| compound | space group | system | theory | result | measured |
|---|---|---|---|---|---|
| Ca2Ni9ZnH | Cmm2 | - | r2SCAN | mass density 6.73 g cm⁻³; energy relative to competing phases 44 meV atom⁻¹; cohesive energy 3.96 eV atom⁻¹; density of states at the Fermi level 0.68 per eV per atom | - |
| CsTaS3 | Pna21 | - | r2SCAN | mass density 4.48 g cm⁻³; cohesive energy 4.87 eV atom⁻¹ | - |
| CrWCl6 | P-31m | - | r2SCAN+U+rVV10 | mass density 3.73 g cm⁻³ | - |
| RbGeCl3 | R3c | - | r2SCAN | mass density 2.81 g cm⁻³; energy relative to competing phases 25 meV atom⁻¹; cohesive energy 3.19 eV atom⁻¹ | - |
| La5OsS3Cl | Cm | treated as non-magnetic | r2SCAN | mass density 6.35 g cm⁻³; cohesive energy 5.65 eV atom⁻¹; density of states at the Fermi level 0.82 per eV per atom | - |
| TlTeF5 | P1 | - | r2SCAN | mass density 5.43 g cm⁻³; energy relative to competing phases 12 meV atom⁻¹; cohesive energy 3.46 eV atom⁻¹ | - |
| Ba2NdFeO5 | P21/c | - | r2SCAN+U | mass density 5.89 g cm⁻³; energy relative to competing phases 6 meV atom⁻¹ | - |
| Zr3Pt3Sb4 | I-43d | - | PBE | mass density 10.48 g cm⁻³; energy relative to competing phases -46 meV atom⁻¹; cohesive energy 5.40 eV atom⁻¹ | - |
| LiCuSi | Fmmm | - | r2SCAN | mass density 4.10 g cm⁻³; cohesive energy 3.57 eV atom⁻¹; density of states at the Fermi level 0.209 per eV per atom | - |
| HfNi3B2 | P6/mmm | - | r2SCAN | mass density 10.08 g cm⁻³; energy relative to competing phases 150 meV atom⁻¹; cohesive energy 5.92 eV atom⁻¹; density of states at the Fermi level 0.60 per eV per atom | - |
| BaCo2As2 | I4/mmm | - | PBEsol | mass density 7.17 g cm⁻³; density of states at the Fermi level 0.90 per eV per atom | - |
| K2Si2O5 | Cccm | - | r2SCAN | mass density 2.39 g cm⁻³; energy relative to competing phases 40 meV atom⁻¹; cohesive energy 5.50 eV atom⁻¹ | K2Si2O5 (phase not stated): density 2.456 g/cm³ (298 K) |